crystal	case	functional	shortest bond length Cu-Cu [Å]	longest bond length Cu-Cu [Å]	bond length Cu-N (to the adsorbate) [Å]
Cu(100) (clean surface)	surface Cu atom (bonded to 8 Cu, and to N of the adsorbate; 0.1 Å above the adsorbate-free surface's top heavy atom; one of 4 alike) beside intact adsorbed NO, coverage 0.99 per nm²	r²SCAN+rVV10	2.50	2.59	2.06